DFT results

formula & functional & result \\
\hline
cubic NaBr(100)/cubic CsF(100) interface & r²SCAN+rVV10 & work of separation 0.280 J/m²; shortest distance across 2.65 Å; interface dipole 2.26 eV \\
cubic SrO(100)/pyrochlore Gd$_{2}$Ti$_{2}$O$_{7}$(100) interface & r²SCAN+rVV10 & work of separation 0.832 J/m²; shortest distance across 1.91 Å; interface dipole -1.87 eV \\
Fm-3m Ir(111) on Pnma Fe3C(010) & r²SCAN+rVV10 & work of separation 5.22 J/m²; shortest distance across 2.48 Å; contact potential 1.25 eV \\
cubic NaBr(110)/tetragonal AgYTe$_{2}$(001) interface, lattice match 2 & r²SCAN+rVV10 & work of separation 0.427 J/m²; shortest distance across 2.90 Å; interface dipole -1.52 eV \\